{"compound": "rock-salt magnesia", "system": "F_O–Ti_Mg complex, charge 0, spin 3/2, about Cs symmetry, nucleus: Mg with 5 O at 2.03 to 2.13 Å, 2.93 Å from the atom with the most spin, mean of 2 alike", "method": "PBEsol on HSE06 geometries", "remark": "the isotropic part lacks core polarization", "isotropic ²⁵Mg hyperfine coupling a [MHz]": -8.45, "axial ²⁵Mg hyperfine coupling b (A∥ = a + 2b) [MHz]": -0.49}